Simulation summary

r2SCAN gives the (010) surface of Bi16Mg7PtO48 [Fmmm] a surface energy σ of 0.91 J/m^2.